First-principles data

Our DFT code (r²SCAN, Freysoldt) gives S in Al48N48 at −2% strain an ε(+/−) depth of 0.307 eV and a U value of the defect of 0.654 eV. HSE (32% exact exchange) with Kumagai-Oba charge correction gives tin in +1%-strained Al$_{28}$Ga$_{20}$N$_{48}$ an ε(+/−) depth of 0.304 eV, a U value of the defect of -0.215 eV and a vertical ionization energy of the defect of 1.79 eV. VASP (PBEsol, Makov-Payne) predicts that Al$_{36}$Ga$_{12}$N$_{48}$:Sn has an ε(+/−) depth of 0.118 eV, a U value of the defect of -0.0551 eV and a vertical ionization energy of the defect of 1.31 eV.